Compound  Case  Functional  Remark  Core-level Ni 2p3/2 binding-energy shift (relative to the substrate's own line) [eV]  Initial-state part of the Ni 2p3/2 shift (relative to the substrate's own line) [eV]  Final-state (screening) part of the Ni 2p3/2 shift (relative to the substrate's own line) [eV]
clean NiSi(010) (Pnma setting, b the shortest axis)  surface Ni atom (bonded to 4 Si, and to C of the adsorbate; level with the adsorbate-free surface's top heavy atom) beside reacted CF3COOH (split into OH (on Si) and C2F3O (on Ni and Si)), coverage 0.89 per nm²  r2SCAN ΔSCF on r2SCAN+rVV10 geometries  its lab check passed, but had no case like this; the thin slab distorts; the surface is metastable, as it has a lower form; other products may be lower  -0.70  -0.69  -0.01